Task: estimate the r2SCAN+rVV10 result for a surface Pt atom (bonded to 9 Pt, and to C and Mo of the adsorbate; 0.1 Å above the adsorbate-free surface's top heavy atom) beside the adsorbed product of the step Mo(CO)6 → Mo(CO)5* + CO* on uncovered (111) face of platinum (0.94 nm⁻² coverage) (remark: the program warned about the relaxation's electronic state; the product may have lower forms).
Answer: d_min(Pt–Pt) 2.68 Å, longest Pt–Pt bond length 3.12 Å, d(Pt–C_ads) 2.14 Å and d(Pt–Mo_ads) 2.65 Å